## K4Ag2AsP (Amm2, No. 38)
DFT-PBE results
mean distance from P to its 2 nearest neighbours: 2.457 Å